Relaxed structures from a DFT study of atomic H adsorbed on Si-terminated TaSi2(10-12) precovered with 7.9 Br per nm²

They can include metastable forms and reference structures, such as a clean host or a free molecule. Learned potentials proposed many of the starting structures, and made any amorphous part.

A slab (Br12HSi60Ta27), relaxed in rev-vdW-DF2 with the first 45 atoms held:
100
Lattice="14.3049 0 0 -4.6427 10.6756 0 0 0 22.5" pbc="T T F"
Si 10.787 1.638 6
Si 6.519 2.264 6.038
Si -0.298 5.197 6
Si 9.74 5.822 6.038
Si 2.923 8.755 6
Si -1.344 9.381 6.038
Si 13.721 0.529 6.488
Si 2.636 4.087 6.488
Si 5.857 7.646 6.488
Ta 8.317 0.564 6.88
Si 4.068 1.101 6.86
Ta 11.538 4.123 6.88
Si 7.289 4.66 6.86
Ta 0.454 7.681 6.88
Si 10.509 8.218 6.86
Ta 0.257 3.004 7.31
Ta 3.478 6.563 7.31
Ta 6.698 10.121 7.31
Ta 1.67 0.107 7.74
Ta 4.891 3.665 7.74
Ta 8.112 7.224 7.74
Si 9.069 3.049 7.759
Si -2.015 6.607 7.759
Si 1.205 10.166 7.759
Si 12.182 1.921 8.132
Si 1.098 5.48 8.132
Si 4.319 9.038 8.132
Si 6.761 2.045 8.581
Si 2.493 2.671 8.62
Si 9.981 5.604 8.581
Si 5.714 6.229 8.62
Si -1.103 9.162 8.581
Si 8.935 9.788 8.62
Si 9.695 0.936 9.069
Si -1.389 4.494 9.069
Si 1.831 8.053 9.069
Si 0.042 1.508 9.442
Si 3.263 5.067 9.442
Si 6.483 8.625 9.442
Ta 4.291 0.971 9.461
Ta 7.512 4.53 9.461
Ta 10.733 8.088 9.461
Ta 10.536 3.411 9.891
Ta -0.548 6.97 9.891
Ta 2.672 10.528 9.891
Ta 11.949 0.524 10.276
Si 5.042 3.45 10.304
Ta 0.852 4.086 10.306
Si 8.262 7 10.318
Ta 4.096 7.617 10.337
Si -2.775 10.573 10.343
Si 8.182 2.318 10.692
Si 11.322 5.874 10.679
Si 0.276 9.431 10.698
Si 2.69 2.426 11.13
Si 4.934 10.206 11.127
Si 12.808 3.117 11.187
Si 1.725 6.675 11.203
Si 9.144 9.562 11.206
Si 5.88 5.996 11.295
Si 5.695 1.332 11.696
Si 8.848 4.913 11.757
Si -2.213 8.473 11.816
Ta 6.754 8.535 11.943
Ta 0.266 1.43 12.037
Ta 3.483 4.878 11.982
Si -0.909 5.493 12.011
Si 10.413 1.882 12.136
Si 2.445 8.991 12.052
Ta 6.505 3.745 12.419
Ta 9.741 7.342 12.406
Ta 3.304 0.246 12.537
Si 12.202 0.247 12.837
Ta 7.988 0.784 12.799
Ta 11.133 4.391 12.834
Ta 0.074 7.934 12.856
Si 1.122 5.1 12.969
Si 4.462 8.091 12.971
Si 4.153 2.681 13.197
Si -3.742 9.932 13.199
Si 7.38 6.326 13.282
Si 8.771 3.114 13.484
Si 0.993 10.28 13.466
Si 12.784 2.471 13.702
Si 1.758 2.917 13.748
Si -2.303 6.693 13.739
Si 5.433 10.183 13.831
H -1.743 4.125 14.05
Br 3.93 6.238 14.32
Br 9.418 8.71 14.825
Br 5.595 3.346 15.02
Br -1.848 10.372 15.132
Br 0.88 7.531 15.227
Br 6.936 0.234 15.286
Br 9.886 4.031 15.279
Br 7.208 6.364 15.574
Br 12.851 1.958 15.914
Br 1.919 3.229 16.004
Br -2.297 6.653 16.035
Br 5.732 9.797 16.053

A slab (Br12HSi60Ta27), relaxed in rev-vdW-DF2 with the first 45 atoms held:
100
Lattice="14.3049 0 0 -4.6427 10.6756 0 0 0 22.5" pbc="T T F"
Si 10.787 1.638 6
Si 6.519 2.264 6.038
Si -0.298 5.197 6
Si 9.74 5.822 6.038
Si 2.923 8.755 6
Si -1.344 9.381 6.038
Si 13.721 0.529 6.488
Si 2.636 4.087 6.488
Si 5.857 7.646 6.488
Ta 8.317 0.564 6.88
Si 4.068 1.101 6.86
Ta 11.538 4.123 6.88
Si 7.289 4.66 6.86
Ta 0.454 7.681 6.88
Si 10.509 8.218 6.86
Ta 0.257 3.004 7.31
Ta 3.478 6.563 7.31
Ta 6.698 10.121 7.31
Ta 1.67 0.107 7.74
Ta 4.891 3.665 7.74
Ta 8.112 7.224 7.74
Si 9.069 3.049 7.759
Si -2.015 6.607 7.759
Si 1.205 10.166 7.759
Si 12.182 1.921 8.132
Si 1.098 5.48 8.132
Si 4.319 9.038 8.132
Si 6.761 2.045 8.581
Si 2.493 2.671 8.62
Si 9.981 5.604 8.581
Si 5.714 6.229 8.62
Si -1.103 9.162 8.581
Si 8.935 9.788 8.62
Si 9.695 0.936 9.069
Si -1.389 4.494 9.069
Si 1.831 8.053 9.069
Si 0.042 1.508 9.442
Si 3.263 5.067 9.442
Si 6.483 8.625 9.442
Ta 4.291 0.971 9.461
Ta 7.512 4.53 9.461
Ta 10.733 8.088 9.461
Ta 10.536 3.411 9.891
Ta -0.548 6.97 9.891
Ta 2.672 10.528 9.891
Ta 11.941 0.543 10.325
Si 5.045 3.447 10.318
Ta 0.875 4.057 10.334
Si 8.294 7.017 10.34
Ta 4.084 7.628 10.261
Si -2.827 10.57 10.305
Si 8.112 2.319 10.676
Si 11.363 5.872 10.691
Si 0.317 9.43 10.689
Si 1.714 6.642 11.124
Si 9.134 9.547 11.131
Si 12.807 3.11 11.192
Si 4.96 10.201 11.156
Si 2.657 2.443 11.292
Si 5.93 6.029 11.257
Si 5.644 1.349 11.743
Si -2.154 8.459 11.683
Si 8.893 4.889 11.788
Ta 0.262 1.32 11.979
Ta 3.545 4.984 11.951
Si -0.773 5.421 12.046
Si 10.167 1.898 12.06
Ta 6.715 8.525 12.131
Si 2.53 9.012 12.12
Ta 3.284 0.191 12.414
Ta 6.523 3.784 12.402
Ta 9.791 7.351 12.464
Ta 7.884 0.819 12.79
Si 4.303 7.468 12.841
Ta 0.128 7.891 12.798
Ta 11.166 4.381 12.858
Si 12.211 1.633 13.023
Si 1.251 4.563 12.977
Si 7.436 6.335 13.238
Si -3.732 9.784 13.196
Si 4.162 2.745 13.268
Si -2.209 6.727 13.453
Si 0.912 10.225 13.493
Si 8.787 3.091 13.727
Si 2.232 6.656 13.839
Si 4.95 9.764 13.754
Si 8.19 10.147 13.754
H 6.86 7.841 13.851
Br 0.714 2.695 14.316
Br 6.132 5.153 14.812
Br -2.274 10.464 15.003
Br 9.166 6.752 15.06
Br 11.961 4.001 15.242
Br 6.707 0.445 15.273
Br -0.926 7.357 15.288
Br 3.993 2.777 15.559
Br 8.791 3.07 16.018
Br 5.038 9.136 15.956
Br 8.416 10.344 16.02
Br 2.548 6.26 16.053

A slab (Br12HSi60Ta27), relaxed in rev-vdW-DF2 with the first 45 atoms held:
100
Lattice="14.3049 0 0 -4.6427 10.6756 0 0 0 22.5" pbc="T T F"
Si 10.787 1.638 6
Si 6.519 2.264 6.038
Si -0.298 5.197 6
Si 9.74 5.822 6.038
Si 2.923 8.755 6
Si -1.344 9.381 6.038
Si 13.721 0.529 6.488
Si 2.636 4.087 6.488
Si 5.857 7.646 6.488
Ta 8.317 0.564 6.88
Si 4.068 1.101 6.86
Ta 11.538 4.123 6.88
Si 7.289 4.66 6.86
Ta 0.454 7.681 6.88
Si 10.509 8.218 6.86
Ta 0.257 3.004 7.31
Ta 3.478 6.563 7.31
Ta 6.698 10.121 7.31
Ta 1.67 0.107 7.74
Ta 4.891 3.665 7.74
Ta 8.112 7.224 7.74
Si 9.069 3.049 7.759
Si -2.015 6.607 7.759
Si 1.205 10.166 7.759
Si 12.182 1.921 8.132
Si 1.098 5.48 8.132
Si 4.319 9.038 8.132
Si 6.761 2.045 8.581
Si 2.493 2.671 8.62
Si 9.981 5.604 8.581
Si 5.714 6.229 8.62
Si -1.103 9.162 8.581
Si 8.935 9.788 8.62
Si 9.695 0.936 9.069
Si -1.389 4.494 9.069
Si 1.831 8.053 9.069
Si 0.042 1.508 9.442
Si 3.263 5.067 9.442
Si 6.483 8.625 9.442
Ta 4.291 0.971 9.461
Ta 7.512 4.53 9.461
Ta 10.733 8.088 9.461
Ta 10.536 3.411 9.891
Ta -0.548 6.97 9.891
Ta 2.672 10.528 9.891
Ta 11.951 0.519 10.281
Si 5.05 3.458 10.307
Ta 0.853 4.088 10.312
Si 8.257 6.994 10.325
Ta 4.097 7.617 10.328
Si -2.775 10.569 10.348
Si 8.185 2.305 10.696
Si 11.343 5.883 10.672
Si 0.257 9.435 10.694
Si 2.693 2.43 11.13
Si 4.952 10.2 11.1
Si 12.81 3.102 11.158
Si 1.729 6.673 11.195
Si 9.132 9.558 11.207
Si 5.9 6.013 11.324
Si 5.696 1.34 11.707
Si 8.89 4.885 11.703
Si -2.199 8.459 11.819
Ta 0.281 1.44 12.028
Ta 3.497 4.888 11.985
Ta 6.747 8.529 11.995
Si 2.404 8.993 12.011
Si 10.411 1.886 12.13
Si -0.908 5.449 12.06
Ta 6.51 3.746 12.435
Ta 9.768 7.33 12.384
Ta 3.291 0.252 12.562
Ta 7.997 0.755 12.804
Ta 11.111 4.376 12.787
Si 12.236 0.357 12.86
Ta 0.085 7.942 12.855
Si 1.145 5.18 13.008
Si 4.401 8.22 12.966
Si -3.746 9.913 13.147
Si 4.154 2.69 13.197
Si 7.477 6.284 13.353
Si 8.788 3.103 13.491
Si 0.985 10.284 13.473
Si 12.85 2.639 13.742
Si 1.759 2.965 13.733
Si -2.268 6.638 13.726
H 6.894 7.854 13.7
Si 5.503 10.259 13.843
Br 4.012 6.295 14.29
Br 9.52 8.695 14.824
Br 5.59 3.341 15.02
Br 0.935 7.532 15.216
Br -1.734 10.441 15.173
Br 6.95 0.231 15.283
Br 9.989 3.936 15.275
Br 7.377 6.222 15.671
Br 12.985 2.002 15.939
Br 1.979 3.298 15.984
Br -2.225 6.574 16.013
Br 5.803 9.798 16.046

A slab (Br12HSi60Ta27), relaxed in rev-vdW-DF2 with the first 45 atoms held:
100
Lattice="14.3049 0 0 -4.6427 10.6756 0 0 0 22.5" pbc="T T F"
Si 10.787 1.638 6
Si 6.519 2.264 6.038
Si -0.298 5.197 6
Si 9.74 5.822 6.038
Si 2.923 8.755 6
Si -1.344 9.381 6.038
Si 13.721 0.529 6.488
Si 2.636 4.087 6.488
Si 5.857 7.646 6.488
Ta 8.317 0.564 6.88
Si 4.068 1.101 6.86
Ta 11.538 4.123 6.88
Si 7.289 4.66 6.86
Ta 0.454 7.681 6.88
Si 10.509 8.218 6.86
Ta 0.257 3.004 7.31
Ta 3.478 6.563 7.31
Ta 6.698 10.121 7.31
Ta 1.67 0.107 7.74
Ta 4.891 3.665 7.74
Ta 8.112 7.224 7.74
Si 9.069 3.049 7.759
Si -2.015 6.607 7.759
Si 1.205 10.166 7.759
Si 12.182 1.921 8.132
Si 1.098 5.48 8.132
Si 4.319 9.038 8.132
Si 6.761 2.045 8.581
Si 2.493 2.671 8.62
Si 9.981 5.604 8.581
Si 5.714 6.229 8.62
Si -1.103 9.162 8.581
Si 8.935 9.788 8.62
Si 9.695 0.936 9.069
Si -1.389 4.494 9.069
Si 1.831 8.053 9.069
Si 0.042 1.508 9.442
Si 3.263 5.067 9.442
Si 6.483 8.625 9.442
Ta 4.291 0.971 9.461
Ta 7.512 4.53 9.461
Ta 10.733 8.088 9.461
Ta 10.536 3.411 9.891
Ta -0.548 6.97 9.891
Ta 2.672 10.528 9.891
Ta 11.95 0.527 10.287
Si 5.065 3.459 10.32
Ta 0.854 4.087 10.312
Si 8.259 6.986 10.316
Ta 4.099 7.618 10.332
Si -2.772 10.598 10.341
Si 8.194 2.32 10.705
Si 11.347 5.86 10.654
Si 0.273 9.432 10.697
Si 2.707 2.445 11.127
Si 4.95 10.212 11.108
Si 12.804 3.104 11.162
Si 1.731 6.691 11.212
Si 9.121 9.569 11.197
Si 5.904 6.001 11.341
Si 5.697 1.338 11.715
Si -2.175 8.531 11.729
Si 8.902 4.886 11.756
Ta 0.283 1.45 12.027
Ta 3.504 4.903 11.987
Si -0.887 5.427 12.029
Ta 6.75 8.536 11.999
Si 2.411 9.002 12.034
Si 10.387 1.924 12.177
Ta 9.804 7.351 12.325
Ta 6.566 3.722 12.444
Ta 3.278 0.286 12.583
Ta 7.994 0.787 12.797
Ta 11.149 4.448 12.834
Si 12.218 0.331 12.864
Ta 0.057 7.945 12.887
Si 1.157 5.149 12.996
Si 4.41 8.178 12.959
Si -3.745 9.905 13.113
Si 4.184 2.72 13.195
Si 7.516 6.306 13.311
Si 0.979 10.275 13.486
Si -2.212 6.759 13.559
Si 12.777 2.548 13.734
Si 1.796 2.938 13.741
Si 8.885 3.119 13.725
H 7 7.909 13.711
Si 5.47 10.229 13.844
Br 3.975 6.312 14.332
Br 9.735 8.613 14.854
Br 5.6 3.339 15.016
Br -1.632 10.566 15.214
Br 6.937 0.211 15.277
Br 0.681 7.498 15.327
Br 11.605 5.397 15.437
Br 7.562 6.134 15.597
Br 12.949 2.005 15.941
Br 9.147 2.875 15.992
Br 1.964 3.322 15.986
Br 5.805 9.694 16.025
